Calculated properties

Q: What does PBEsol (partly with r2SCAN force constants) + T-matrix and Boltzmann transport give for V on C's site in 3C-SiC (F-43m) (charge +3, V relaxed off the site, like an interstitial beside a vacancy, no free-carrier scattering, 1e20 defects/cm³) (remark: the same calculation in r2SCAN missed its lab check on dopants that give free carriers; the defect's scattering is probably a little low)?
A: The average phonon-defect scattering rate at 2 THz due to force-constant changes only is 0.94 ns⁻¹, the average phonon-defect scattering rate at 3 THz due to force-constant changes only is 8.3 ns⁻¹, the average phonon-defect scattering rate at 4 THz due to force-constant changes only is 100 ns⁻¹, the average phonon-defect scattering rate at 6 THz due to force-constant changes only is 170 ns⁻¹, the average phonon-defect scattering rate at 8 THz due to force-constant changes only is 190 ns⁻¹ and the average phonon-defect scattering rate at 12 THz due to force-constant changes only is 240 ns⁻¹.

Task: estimate the r2SCAN + T-matrix and Boltzmann transport result for the Sb_Ga defect in beta-Ga2O3 (1×10²⁰ defects per cm³ on octahedral gallium sites, each of charge +2, ignoring scattering by free electrons and holes) (remark: this method missed its lab check on dopants that give free carriers; the defect's scattering is probably a little low; the longest shear waves are probably too slow).
Answer: average phonon-defect scattering rate at 1 THz due to force-constant changes only 0.11 ns⁻¹